First-principles data

Task: estimate the r²SCAN-D4//PBE0-D3(BJ) result for the gas-phase reaction GaH2(iBu) → GaH2 + iBu (remark: not checked against measurements).
Answer: bond dissociation enthalpy at 298 K 276.8 kJ/mol

Q: What does rev-vdW-DF2 give for the reaction TiCpCl* → Ti(Cp)* + Cl* on Si-terminated C54-TiSi2(111)?
A: The Ti-Cl distance in the transition state (breaking bond) is 3.28 Å, the magnitude of the transition state's imaginary frequency (rigid slab) is 107 cm-1, the net Bader charge on the adsorbate in the transition state is 0.25 e and the zero-point correction to the forward barrier is -0.02 eV.

Q: What does ωB97X-D3(BJ) give for the transition state of the gas-phase ligand exchange ScCp3 + Al(CH3)3 → Sc(CH3)Cp2 + Al(CH3)2Cp (singlet path, step 1 of 2)?
A: The Sc-C distance (bond that the reaction breaks) is 2.56 Å, the Sc-C Mayer bond order (bond that the reaction breaks) is 1.34, the Al-C distance (bond that the reaction breaks) is 1.97 Å, the Al-C Mayer bond order (bond that the reaction breaks) is 1.00, the Sc-C distance (bond that the reaction forms) is 3.17 Å and the Sc-C Mayer bond order (bond that the reaction forms) is 0.13.

Q: What does r²SCAN+rVV10 give for the etch step (*Ge)SiCl3 + HCl(g) → *GeH + SiCl4(g) (HCl breaking the last Si-Ge back bond; once the site has reacted with 2 Cl2; Ge in place of two of the site's Si neighbours) on Si(100)-(2×1), with one Cl on each dimer atom (1.18 nm² cell) (remark: includes the strain of a crowded layer)?
A: The zero-point correction to the adsorption energy before reaction is 0.03 eV.

Task: estimate the DFT-PBEsol result for atomic H_ads on the (100) face of Cu [Fm-3m] (step-bound H with H–Cu bonds to 2 terrace and 2 step-base atoms, H–H spacing 7.6 Å along the step, steps running along [011] between 11.4 Å terraces on non-reconstructed vicinal (9 -1 1)) (remark: not checked against measurements; on a coarse k-mesh; may be a saddle).
Answer: energy above its best site at the step 0.15 eV

Q: What does DFT-HSE06 give for interstitial Ag in monoclinic HfO2 (net spin moment: 1 μB for charge +2, 0 μB for charge +1) (remark: the host also self-traps holes; such energies were too low in their lab check)?
A: The vertical emission energy if radiative (hole capture at charge +1) is 0.11 eV and the vertical photoionization energy (hole release from charge +2) is 3.00 eV.

Q: What does transition-state theory on r²SCAN+rVV10 (no better than guessing on published processes) give for the initial uptake of MoCl5 after the inhibitor 1-hexene (100 Pa; a full layer wherever it stays) on clean W(110) vs. a-Si3N4 bearing 4.3 NH2/nm² and 4.3 NH/nm² (10 Pa precursor partial pressure) (remark: this method missed its lab check on sticking probabilities; first steps on ideal surfaces, not a film's selectivity; one patch of a glass that a learned potential made; the slab has a lower form; this approach missed its lab check on selectivity; uptake on Si3N4 may be too high; uptake on W(110) is rough)?
A: The log10 of the uptake rate on W(110) over that on Si3N4 (250 °C) is 0.0, the log10 of the uptake rate on W(110) over that on Si3N4 (400 °C) is 0.1 and the log10 of the uptake rate on W(110) over that on Si3N4 (550 °C) is 0.5.

Task: estimate the r²SCAN ΔSCF on r²SCAN+rVV10 geometries result for a Si atom (bonded to 2 Cl, and to 2 Ni of the surface) of intact adsorbed SiH2Cl2 on bare NiAl(110) (coverage 1.08 per nm²) (remark: not checked against measurements; partly dissociated, with a bond stretched by over 18%).
Answer: core-level Si 2p3/2 binding-energy shift (relative to Si bonded to 2 H and 2 Cl in gaseous SiH2Cl2, after adding the adsorbate-free surface's work function) -2.57 eV, initial-state part of the Si 2p3/2 shift (relative to Si bonded to 2 H and 2 Cl in gaseous SiH2Cl2, after adding the adsorbate-free surface's work function) 0.73 eV and final-state (screening) part of the Si 2p3/2 shift (relative to Si bonded to 2 H and 2 Cl in gaseous SiH2Cl2, after adding the adsorbate-free surface's work function) -3.30 eV

Q: What does r²SCAN+rVV10 give for a threefold-coordinated C atom on a top-layer Si site (three C neighbors, one dangling bond) near the polar 4H-SiC/SiO2 interface in model 4 (0.9 Å into the 4H-SiC from interface 1, the Si face, (0001), of 4H-SiC against SiO2, total charge 0, reaction: C• + H2 → C-H + H) (remark: one path at one site in one model; the same calculation in HSE06 missed its lab check)?
A: The forward barrier is 0.55 eV, the reverse barrier is 0.11 eV and the reaction energy (final less initial state) is 0.44 eV.

Task: estimate the PBE0-D3(BJ)/SMD//B3LYP-D4 with no outer waters result for the aqueous conversion of [VCl2(OH)(H2O)3]⁺ (octahedral, doublet) to [VCl2(OH)(H2O)2]⁺ (trigonal bipyramidal, doublet) (balanced by liquid water) (remark: not checked against measurements).
Answer: standard Gibbs energy change at 25 °C 17.6 kJ/mol

Task: estimate the r²SCAN+rVV10 result for GaAs(110) with one OH on each top Ga and one H on each top As, with adsorbed H2O (0.74 intact molecules per nm²) (remark: the surface is metastable, as it has a lower form; at best metastable, as a reacted form is lower in r2SCAN+rVV10).
Answer: shortest hydrogen bond (O-H···O, from the adsorbate's H to the acceptor) 1.68 Å and largest change in O-H bond length on adsorption 0.028 Å

Task: estimate the harmonic transition-state theory on RPBE//rev-vdW-DF2 result for AlH3I* → AlH3* + I* on the Al-terminated Al3Ti(110) surface.
Answer: log10 of the forward rate constant in s⁻¹ (200 °C) 9.8, log10 of the forward rate constant in s⁻¹ (300 °C) 10.3, log10 of the forward rate constant in s⁻¹ (400 °C) 10.6 and log10 of the backward rate constant in s⁻¹ (300 °C, per site at unit coverages) 9.5

Q: What does LAK on r²SCAN geometries give for an O atom (bonded to 1 In and 2 Ga; 3.50 Å from the defect) at interstitial H (charge -1; as a hydroxyl; nearest metals In at 2.4 Å, In at 2.5 Å, In at 2.6 Å, Ga at 2.9 Å and In at 2.9 Å) in amorphous oxide of In and Ga in the atomic ratio 3:1 (remark: such values missed their lab check; a learned potential made the glass; it may ionize in a larger cell; metals trap two of the electrons, and in HSE06 such forms are almost never as stable as charge +1)?
A: The quadrupole coupling C_Q of ¹⁷O is 4.87 MHz.

Task: estimate the LAK on r²SCAN geometries result for a Ga atom (bonded to 5 O at 1.86 to 2.29 Å) in amorphous InGaZnO_x (In/Ga/Zn molar ratio 1/4/1) (non-defective cell, melt-quench realization 2) (remark: such values missed their lab check; a learned potential made the glass).
Answer: quadrupole coupling C_Q of ⁷¹Ga -20.5 MHz

Task: estimate the transition-state theory on HSE06-D3(BJ)//r²SCAN+rVV10 result for the etch step (*O)2SiF2 + COF2(g) → (*O)SiF3 + *OCOF (COF2 breaking the Si-O back bond; once the site has reacted with 1 HF) on amorphous SiO2 with a surface OH density of 4.1 nm⁻² (site: Si, initial bonds: F 1.57 Å, F 1.58 Å, O 1.59 Å, O 1.61 Å, bond broken: 1.61 Å, cell area: 1.45 nm²) (remark: r2SCAN+rVV10 missed its lab check on barriers; one patch of a glass that a learned potential made; one site of one small amorphous model; the surface is metastable, as it has a lower form).
Answer: log10 of the rate of crossing the barrier in s⁻¹ (from the gas at 1 Torr, per free site, 25 °C) -26.9, log10 of the rate of crossing the barrier in s⁻¹ (from the gas at 1 Torr, per free site, 250 °C) -15.2, log10 of the rate of crossing the barrier in s⁻¹ (from the gas at 1 Torr, per free site, 600 °C) -8.8, log10 of the rate constant of crossing the barrier in s⁻¹ (from the adsorbed state, 25 °C) -24.0, log10 of the rate constant of crossing the barrier in s⁻¹ (from the adsorbed state, 250 °C) -9.0 and log10 of the rate constant of crossing the barrier in s⁻¹ (from the adsorbed state, 600 °C) -1.0

Q: What does r²SCAN-D4//ωB97X-D3(BJ) (ωB97X-V for some structures) give for the vapor-phase conversion of Ru(C6H6) into RuH(C6H6)(SiH3) via SiH4 oxidative addition (remark: the same calculation in ωB97M-V missed its lab check on transition metals' reaction enthalpies)?
A: The reaction enthalpy at 298 K is -192.5 kJ/mol.

Task: estimate the r²SCAN + spin-orbit coupling result for HfAg [P4/nmm] (after r2SCAN structural relaxation).
Answer: ballistic conductance per area (across the (001) plane) 0.413 ×10¹⁵ S/m², ballistic conductance per area (across the (100) plane) 0.589 ×10¹⁵ S/m², ballistic conductance per area (across the (110) plane) 0.566 ×10¹⁵ S/m², ballistic conductance per area (across the (101) plane) 0.566 ×10¹⁵ S/m² and ballistic conductance per area (across the (111) plane) 0.556 ×10¹⁵ S/m²

Q: What does rev-vdW-DF2//r²SCAN+rVV10 give for the reaction Sn* + 4 F* + Sn(acac)2(g) → Sn vacancy + SnF3(acac)(g) + SnF(acac)(g) at a top Sn atom (originally bonded to 6 F) on SnF4 surface with (001) orientation (1.65 nm² surface cell) (remark: r2SCAN+rVV10 missed its lab check on which materials etch)?
A: The overall reaction energy per atom removed is 2.65 eV.

Task: estimate the PBEsol on r²SCAN+rVV10 geometries result for Al-doped 180° (010) domain wall (Al on the Zr site) in the polar orthorhombic Pca2_1 phase of ZrO2 (opposite tetragonal-mode signs in the two domains, no polar-layer offset (locally Pbca), q = -1, defect at nonpolar parent coordinates (0, 0, 0), 54 Å² of DW per defect, DW motion with O crossing the cation plane) (remark: not checked against measurements).
Answer: barrier for the same area of wall without the defect 0.650 eV

Q: What does DFT-PBEsol give for randomly distributed substitutional Cu on Ru sites in RuAl [Pm-3m] (Ru-site fraction 12%, overall site fraction 6.1/100)?
A: The density is 7.79 g/cm³ and the volume change from the perfect crystal with as many sites (uncertain by 0.5 points or more) is -0.2 %.

Q: What does HSE06-D3(BJ)//r²SCAN+rVV10 give for the reaction [C4H9O3P]H* + MoO2Cl2 → [C4H9O3P]MoO2Cl* + HCl at a full inhibitor layer of butylphosphonic acid (bound by BuPO3H2 + OH* → PC4H10O3* + H2O; 3.4 per nm²), less one molecule per cell, on a-MoO3 with 4.1 OH/nm² (Mo native oxide model) (1.46 nm² supercell) (remark: not checked against measurements; a structure isn't fully relaxed; one patch of a glass that a learned potential made; the reference layer relaxed to a lower form)?
A: The reaction energy (from the separated reactants to the separated products) is -0.29 eV.

Task: estimate the harmonic free energies on RPBE//rev-vdW-DF2 result for an adlayer of Br* on ScSi(010) (Sc/Si termination, c < a < b) (surface cell area 1.16 nm²) (remark: not checked against measurements; rough, and ignores reactions).
Answer: equilibrium coverage (200 °C, under 10 Pa of Br2) 6.9 per nm², equilibrium coverage (300 °C, under 10 Pa of Br2) 6.9 per nm² and equilibrium coverage (400 °C, under 10 Pa of Br2) 6.9 per nm²

Task: estimate the LAK + Boltzmann transport with a constant relaxation time result for YPdGa2 [Cmcm] (DFT-r2SCAN optimised structure, a_0 < c_0 < b_0) (remark: the same calculation in r2SCAN missed its lab check on Hall coefficients for a constant mean free path).
Answer: ordinary weak-field Hall coefficient at 295 K (negative if electron-like) (field along a) 2.88 ×10⁻¹⁰ m³/C, ordinary weak-field Hall coefficient at 295 K (negative if electron-like) (field along b) 6.39 ×10⁻¹⁰ m³/C, ordinary weak-field Hall coefficient at 295 K (negative if electron-like) (field along c) 4.59 ×10⁻¹⁰ m³/C and ordinary weak-field Hall coefficient at 295 K (negative if electron-like) (averaged over directions) 4.62 ×10⁻¹⁰ m³/C

Q: What does HSE06+rVV10 on r²SCAN+rVV10 geometries give for single Rh adatom on a free-standing pristine 1T-ZrS2 monolayer (remark: the same calculation in r2SCAN+rVV10 missed its lab check)?
A: The binding energy (at its deepest site, against the free atom, positive if bound) is 4.22 eV.

Q: What does DFT-r2SCAN give for polar orthorhombic (Pca21) ZrO2 with Pb on 3.12% of the cation sites and compensating vacancies on 1.56% of the O sites (stress-free, one quasi-random Zr31PbO63 cell, single domain, axis 1 the long one and 3 along the polarization as counted from fluorite) (remark: not checked against measurements)?
A: The piezoelectric constant e33 is -1.35 C/m², the piezoelectric constant e31 is -1.92 C/m², the piezoelectric constant e32 is -2.00 C/m², the piezoelectric constant e15 is -0.30 C/m² and the piezoelectric constant e24 is 0.71 C/m².

Q: What does transition-state theory with Eckart tunneling on PW6B95-D3(BJ)//ωB97X-D3(BJ) give for the gas-phase protolysis SiH3N(CH3)2 + CH3OH → SiH2(N(CH3)2)(OCH3) + H2 (remark: the same calculation in ωB97M-V missed its lab check on rates)?
A: The log10 of the rate constant in cm³ molecule⁻¹ s⁻¹ (100 °C, high-pressure limit) is -30.2, the log10 of the rate constant in cm³ molecule⁻¹ s⁻¹ (200 °C, high-pressure limit) is -27.0, the log10 of the rate constant in cm³ molecule⁻¹ s⁻¹ (300 °C, high-pressure limit) is -24.9 and the log10 of the rate constant in cm³ molecule⁻¹ s⁻¹ (400 °C, high-pressure limit) is -23.4.

Task: estimate the r²SCAN on r²SCAN+rVV10 geometries result for the adsorbed product of the step TiCl4 → TiCl3* + Cl* on Mo(110) surface with a 1/2 ML (2×1) oxygen overlayer in threefold sites (coverage 0.89 × 10¹⁴ cm⁻²) (remark: the product may have lower forms).
Answer: work function with the adsorbate 5.37 eV

Task: estimate the r²SCAN + T-matrix and Boltzmann transport result for a substitutional Zn impurity at the Zr site in baddeleyite (ZrO2) (-2 charge state, 1 × 10²⁰ defects per cm³, excluding scattering by free carriers, isotropic average) (remark: this method missed its lab check on dopants that give free carriers; the defect's scattering is probably a little low; the host's anharmonic force constants fit less well than usual).
Answer: lattice thermal conductivity at 200 K 12.1 W/(m K), lattice thermal conductivity at 400 K 6.76 W/(m K) and lattice thermal conductivity at 600 K 4.92 W/(m K)

Task: estimate the r²SCAN+rVV10 result for the reaction Si-O + H2O → Si-OH + H-O of one molecule with one Si-O bond in organosilicate glass (SiCOH) in porous form (methyl:Si = 2:3, cell formula Si27C18O45H54) (at one 1.63 Å bond picked as typical, with the attacked Si bonded to 3 O and 1 C, and the leaving O to 2 Si at an angle of 134° to the bond, before the molecule comes) (remark: the glass is a bond-switching model).
Answer: Bader charge of the attacked Si 3.15 e and Bader charge of the leaving O -1.64 e

Q: What does optB86b-vdW give for 4L MoSe2 (AbA/BcB/CaC/AbA) (stacking order: bottom → top, anions: uppercase) (remark: not checked against measurements)?
A: The lattice constant (fixed at the lone layer's) is 3.291 Å, the interlayer binding energy (per interface) is 24.98 meV/Å², the electrostatic potential step (vacuum above minus below) is -157.3 mV and the out-of-plane 2D polarization (positive upward) is -1.393 pC/m.

Task: estimate the ωB97M-V//ωB97X-D3(BJ) result for gaseous OsCl (name: osmium monochloride).
Answer: ground-state spin multiplicity 4

Q: What does PW6B95-D3(BJ)//ωB97X-D3(BJ) give for the gas-phase ligand exchange Ru(EtCp)(dmpd) + Al(CH3)3 → Ru(dmpd)(CH3) + Al(EtCp)(CH3)2 (dmpd: 2,4-dimethylpentadienyl) (remark: not checked against measurements)?
A: The reaction enthalpy at 298 K is 232.4 kJ/mol.